{"formula": "Ge2 O5 Sr1", "sg": "C2/c, no. 15", "case": "Ga_Ge center (6-fold site), 1/8 substitution", "xc": "PBEsol", "total spin moment per cell [μ_B]": 1, "maximum local spin moment [μ_B]": 0.221}
{"formula": "hexagonal iron germanide", "case": "Cr_Fe center, 1/18 substitution", "xc": "HSE06", "remark": "doubtful", "total spin moment per cell [μ_B]": 42.8}